Compound  Space group  Method  Compression modulus [GPa]
B₂CrGaO₆  R3̄  r2SCAN+U  215
PdPt₈Tc₂  C2/m  r²SCAN  270
Fe₇Ni₂  Fmmm  r²SCAN  182
Ag₃Ba₃Zn  C2/m  r²SCAN  26
titanium oxyfluoride (TiOF₂)  P4/mmm  r²SCAN  145
Ga₂SZr₄  C2/m  r²SCAN  123
AsCeFO₄  Pnma  r2SCAN+rVV10  99
TiW3P4  P-6m2  r²SCAN  223
Ag₂AsSe₃  P2₁/c  r2SCAN+rVV10  8
La₂PPt₃  Fmmm  r²SCAN  120
magnesium selenate (MgSeO₄)  Cmcm  r2SCAN+rVV10  72
Cd₂InLiTe₄  I4̄2m  r2SCAN+rVV10  34